Simulation summary

[HSE06 hybrid DFT] substitutional N on an O site with added F near the amorphous HfO2/amorphous In2O3 interface, d_int = 2.3 Å (in a-In2O3, from interface #1) (remark: one site in one model; shallow levels aren't counted; includes a wider rearrangement of the stack): energetically favored charge state with the Fermi level at the top of the valence band of amorphous In2O3 = 6 e, defect charge state with the Fermi level at the conduction band edge of amorphous In2O3 = 3 e